DFT results

ordered Mg0.25Zn0.75ZrRh [I4mm, no. 107]
functional: LDA
remark: doubtful: it includes the strain energy of another functional's geometry
formation energy referenced to the P4/nmm phases of MgZrRh and ZnZrRh: -3.681 meV atom⁻¹